Simulation summary

formula; symmetry; system; method; E_coh [eV per atom]; total density of states (TDOS) at EF [per eV per atom]
ZrGeSi; Cmcm; non-spin-polarized; r²SCAN; 5.39; 0.201